Computed values

Q: What does PBEsol give for Zn randomly substituted for Al in NiAl (nickel monoaluminide) in Pm-3m (25.0 per 100 lattice sites, or 50% of the Al sites)?
A: The atomic RMSD from ideal lattice sites is 0.02 Å and the maximum principal strain relative to the perfect crystal at equal volume, in any cell, ±2 percentage points is 0.2 %.

Q: What does PBEsol give for antisite disorder in Al3V in I4/mmm (D022 structure, long-range order parameter 0.75, where 1 is ordered and 0 random, begun with parallel moments)?
A: The atomic RMSD from ideal lattice sites is 0.08 Å and the maximum principal strain relative to the perfect crystal at equal volume, in any cell, ±2 percentage points is 2.5 %.